| Formula | Symmetry | Method | Result |
|---|---|---|---|
| ZnNiFe4O8 | R3m | r2SCAN+U | K/μ 2.56; longitudinal elastic wave velocity (v_l) 7.38 km s⁻¹; shear sound velocity 3.74 km s⁻¹; average speed of sound 4.19 km s⁻¹; Debye temperature θ_D 568 K; κ_min 1.7 W m-1 K-1 |
| BaSrSiS4 | P21/m | r2SCAN+rVV10 | Bader partial charge averaged over Ba sites 1.54 e; Bader partial charge averaged over Sr sites 1.56 e; Bader partial charge averaged over Si sites 2.71 e; Bader partial charge averaged over S sites -1.45 e |
| Sn₃IrRh₂Y₃ | P6̄2m, #189 | r²SCAN | imaginary dielectric function ε_2 (interband only) at 3 eV 13; imaginary dielectric function ε_2 (interband only) at 5 eV 8.7 |
| Au₃CuLa₂ | Pmm2, #25 | r²SCAN | optical reflectivity R at 450 nm 42 %; optical reflectivity R at 550 nm 47 %; optical reflectivity R at 633 nm 67 %; optical reflectivity R at 650 nm 70 % |
| Hf5In | Cmmm | r²SCAN | calculated electronic band gap E_g with SOC included 0.00 eV |
| IrNiFe₆ | P4/mmm, #123 | r²SCAN | optical absorption per unit volume of a small spherical particle in water between 400 and 700 nm 15 μm²/μm³; optical absorption per unit volume of a small spherical particle in water between 700 and 1350 nm 4.2 μm²/μm³ |
| CaAgAl | Pnma | r²SCAN | nearest-neighbour Ag–Al distance 2.67 Å; nearest-neighbour Ca–Ag distance 3.08 Å |
| Cu₂LaGeP | P4/nmm, #129 | r²SCAN | nearest-neighbour Cu–P distance 2.32 Å; nearest-neighbour Cu–Ge distance 2.48 Å; nearest-neighbour La–P distance 3.15 Å |
| Pt₅Pd₄Rh | P4/mmm, #123 | r²SCAN | magnetic moment at the Rh site 1.08 μ_B |
| ZnCaSb₂ | I4/mmm, #139 | r2SCAN+rVV10 | CIE 1976 lightness 67; a* coordinate in CIELAB color space 1; CIELAB b* (+ yellow, − blue) -14; CIELAB chroma C* 14 |
| Au₂NiLa | Cmcm, #63 | r²SCAN | K_0 111 GPa |
| VBaN₂ | Cmce, #64 | r²SCAN | K_0 94 GPa |
| BiLa₄Se₂S | Imma, #74 | r2SCAN+rVV10 | nearest-neighbour La–Se distance 3.00 Å; nearest-neighbour La–S distance 3.02 Å; nearest-neighbour La–Bi distance 3.18 Å |
| Ag₂SrSiSe₂S₂ | C2, #5 | r²SCAN | elastic constant C44 17.7 GPa; elastic constant C55 19.8 GPa; elastic constant C66 20.3 GPa; elastic constant C15 -12.4 GPa; elastic constant C25 -5.3 GPa; elastic constant C35 -11.0 GPa |
| AlIn₂FeO₆ | R3, #146 | r2SCAN+U | volume 11 Å³ per atom |
| NpInK₂O₆ | Fm3̄m, #225 | HSE | calculated bandgap 2.9 eV |
| Ir₇Sc₃Si₄ | C2/m, #12 | r²SCAN | G 101 GPa; Young's modulus of elasticity 263 GPa; Poisson's ratio (μ) 0.31; ρ 12.4 g/cm3; bulk modulus (K) 225 GPa; universal elastic anisotropy index 0.27 |
| Sr2RhPt3Bi4 | P-4m2 | r2SCAN+rVV10 | calculated bandgap 0.0 eV |
| NiCaAsH₂ | P6₃/mmc, #194 | r²SCAN | 3d orbital population per Ni atom (occupied states) 8.9; barycentre of the filled part of the Ni 3d band referenced to the Fermi energy -2.51 eV; 4s orbital population per As atom (occupied states) 1.7; barycentre of the filled part of the As 4s band referenced to the Fermi energy -11.26 eV; 4p orbital population per As atom (occupied states) 4.1; barycentre of the filled part of the As 4p band referenced to the Fermi energy -3.18 eV |
| ZnZr₂N | R3̄m, #166 | r²SCAN | K_0 136 GPa |
| Ga₄Rh₃Fe | P4/mmm, #123 | r²SCAN | electric field gradient V_zz at Fe 2.14 ×10²¹ V/m²; asymmetry parameter η of the Fe EFG tensor 0.39 |
| CH₃KN₂O | Pbca, #61 | r2SCAN+rVV10 | average electron effective mass 0.74 m_0 |
| FeTbO₃ | Pnma, #62 | r2SCAN+U | density-of-states mass of conduction electrons 3.3 m_0; 300 K effective density of conduction-band states N_C 1.5e+20 cm⁻³; energy separation to the next conduction band of the same spin 0.01 eV; hole effective mass m_h* 2.5 m_0; valence-band density-of-states effective mass 2.8 m_0; N_v at room temperature 1.2e+20 cm⁻³ |
| RhLaSr | R3̄m, #166 | r2SCAN+rVV10 | imaginary dielectric function ε_2 (interband only) at 3 eV 10; imaginary dielectric function ε_2 (interband only) at 5 eV 4.0 |
| BaSr6 | P-1 | r²SCAN | elastic constant C24 0.4 GPa; elastic constant C25 -4.0 GPa; elastic constant C26 -1.4 GPa; elastic constant C34 -1.2 GPa; elastic constant C35 4.8 GPa; elastic constant C36 1.4 GPa |
| Y2Mn5Co12 | R-3m | r²SCAN | Bader partial charge averaged over Y sites 1.71 e; Bader partial charge averaged over Mn sites 0.26 e; Bader partial charge averaged over Co sites -0.39 e |
| La3NiAg | C2/m | r²SCAN | spectral width of the hyperbolic regime 0.00 eV; mean ε2 over 800–2500 nm (interband only, no Drude term) 47 |
| Ga₃CoHo₈ | P6₃mc, #186 | r²SCAN | G 33.1 GPa; Young's modulus of elasticity 84.3 GPa; Poisson's ratio (μ) 0.27; ρ 9.06 g/cm3; bulk modulus (K) 61.0 GPa; universal elastic anisotropy index 0.53 |
| Rb3InPu3S8 | R-3m | r2SCAN+rVV10 | 4p orbital population per Rb atom (occupied states) 6.0; barycentre of the filled part of the Rb 4p band referenced to the Fermi energy -11.44 eV; 5s orbital population per In atom (occupied states) 0.9; barycentre of the filled part of the In 5s band referenced to the Fermi energy -6.52 eV; 5p orbital population per In atom (occupied states) 1.5; 6d orbital population per Pu atom (occupied states) 2.1 |
| Os₂KO₈ | P1̄, #2 | r2SCAN+rVV10 | magnitude of the Os spin magnetic moment with spin-orbit coupling 0.15 μ_B; net spin moment μ_S from a spin-orbit calculation 0.97 μB per formula unit |
| ZnPdMg₄ | I422, #97 | r²SCAN | plasma frequency ω_p 6.31 eV; rms Fermi velocity ⟨v_F²⟩^(1/2) 8.89 ×10⁵ m/s; ρ_0 × λ 11.8 ×10⁻¹⁶ Ω m²; lowest plasma frequency ω_p 5.96 eV; largest principal plasma frequency 6.47 eV; best-axis ρλ 11.3 ×10⁻¹⁶ Ω m² |
| C₁₅H₈O₄ | P1̄, #2 | r2SCAN+rVV10 shifted to the HSE06 gap | refractive index at 589 nm nearly normal to the bc plane 1.55; refractive index at 589 nm in a direction 12° from the b axis 2.29; index of refraction at 589 nm for light polarized 15° from the c-axis 2.46 |